Calculated properties

m-hafnium(IV) oxide, Lu_Hf-S_O complex; HSE (remark: a level of Lu_Hf–S_O may be missing); binding energy of the complex for E_F at midgap (positive means attraction) 0.19 eV; binding energy of the complex for E_F at the CBM (positive means attraction) 0.07 eV; binding energy of the complex for neutral defects (positive means attraction) 1.59 eV